Simulation summary

initially bare bixbyite Y2O3(111), after adsorbing 9.3 HF per nm², 1.94 nm² cell / r2SCAN+rVV10 (remark: a rebuilt layer, which a real surface needn't reach) / average Bader charge, before surface modification, on surface Y atoms that receive 1 added F: 2.20 e / final-state mean Bader charge of surface yttrium bonded to 1 added F: 2.25 e / initial mean bond distance to back-bonded O neighbours, intact bonds, for surface Y that takes up 1 added F: 2.287 angstrom / d<sub>bb</sub>(Y–O), mean over intact back bonds, after modification, surface Y bonded to 1 added F: 2.317 angstrom
α-quartz SiO2(0001) with 9.7 F per nm², etch step (*O)2SiF2 + CHF3(g) → (*O)SiF3 + *OCHF2 (CHF3 breaking the Si-O back bond), 1.44 nm² cell / r2SCAN+rVV10 (remark: one edge is a state of the slab's back) / vacuum-aligned HOMO level of the starting slab: -9.36 eV / LUMO level of the slab before the etch step (E<sub>vac</sub> = 0): -2.79 eV
diffusion of the Si vacancy along the coincidence interface of tetragonal MoSi2(110) with Ta-terminated WC-type TaN(0001), matched at 4:9 surface cells, rotated by 0.1°, TaN strained by 2.8% and 2.5% / DFT (r2SCAN) (remark: this method missed its lab check; an idealized interface) / ΔE<sub>seg</sub> (reference: same defect in bulk MoSi<sub>2</sub>, negative = segregation favored): -1.94 eV
C (space group Fd-3m), Sc on C's site, in its lowest form at each charge / DFT (r2SCAN) / principal value of the isotropic elastic dipole tensor, P, for q = -1 and E<sub>F</sub> = E<sub>VBM</sub> (positive = expansive): 38.9 eV